Computed values

Within hybrid DFT (HSE06), a normal near-interface C-C bond in model 4 of the polar-face SiO2/4H-SiC stack (1.1 Å inside 4H-SiC from interface 1, SiO2/4H-SiC on the (0001) Si face) (remark: one site in one model; one charge is only metastable; this method missed its lab check) is found to have a 0/-1 trap level above the valence band edge of 4H-SiC of 4.35 eV, a 0/-2 trap level above the valence band edge of 4H-SiC of 4.03 eV and a -1/-2 trap level above the valence band edge of 4H-SiC of 3.71 eV.